Q: What does RPBE//rev-vdW-DF2 give for the decomposition of surface-bound HCOOH to surface-bound COOH and H on Ru(0001) with 2.0 coadsorbed CH<sub>2</sub>CHCHCH<sub>2</sub> per nm² (in-plane cell area 1.02 nm²) (remark: any barrier to entering the layer is left out)?
A: The apparent activation barrier, referenced to the gas-phase reactant is 0.55 eV.

Q: What does r2SCAN+rVV10//rev-vdW-DF2 give for the reaction chd* → cyclo[CH2CHCHCHCHCH]* + H* on Mo(110) precovered with 2.3 (Cp) per nm² (1.75 nm² cell, chd: 1,3-cyclohexadiene) (remark: the same calculation in rev-vdW-DF2 missed its lab check on clean surfaces' barriers; any barrier to entering the layer is left out)?
A: The apparent activation barrier, referenced to the gas-phase reactant is -2.28 eV.

Q: What does r2SCAN+rVV10//rev-vdW-DF2 give for the reaction Ir(MeCp)(cod)* → Ir(cyclo[C(CH2)CHCHCHCH])(cod)* + H* on Ir(111) precovered with 3.7 NH per nm² (1.61 nm² cell, cod: 1,5-cyclooctadiene) (remark: the same calculation in rev-vdW-DF2 missed its lab check on clean surfaces' barriers; the layer has a lower arrangement that the search missed; the search may have missed a lower arrangement of the layer; any barrier to entering the layer is left out)?
A: The apparent activation barrier, referenced to the gas-phase reactant is -0.21 eV.

Task: estimate the optB88-vdW//rev-vdW-DF2 result for the reaction CH3OH* → CH3O* + H* on Rh(111) precovered with 1.3 acac per nm² (1.57 nm² cell, acac: acetylacetonate) (remark: the same calculation in rev-vdW-DF2 missed its lab check on clean surfaces' barriers; any barrier to entering the layer is left out).
Answer: apparent activation barrier, referenced to the gas-phase reactant 0.06 eV